Calculated properties

Crystal, Symmetry, System, Method, Remark, VBM depth below vacuum [eV], observed
ordered In₀.₅Ga₀.₅O, R3m, "ultrathin sheet, 2 layers thick", PBE+D3(BJ), doubtful, 5.72, -
GeBiSbTe₄, R3m, "ultrathin sheet, 2 layers thick", DFT-LDA, -, 4.80, -
LiGaS2, Pmn21, "(100) surface, 17.1 Å film", r²SCAN, -, 6.27, -
InGaAl₂Sb₄, Cm, "(010)-oriented surface, thickness t = 4.4 Å", PBE+D3, -, 4.79, -
GeSiCSn, R3m, "(11-20) surface, 7.5 Å film", GGA-PBEsol, -, 4.55, -
Ga₃PSb₂, Imm2, "(100)-oriented surface, thickness t = 4.2 Å", r²SCAN, -, 5.25, -
Sr₂HfSnO₆, I4/m, "(100)-oriented surface, thickness t = 11.5 Å", HSE, -, 7.03, -
magnesium oxide (MgO), -, "(001)-oriented surface, thickness t = 12.7 Å", DFT-LDA, -, 5.51, MgO (Fm-3m): ionisation energy 6.7 eV (MIES)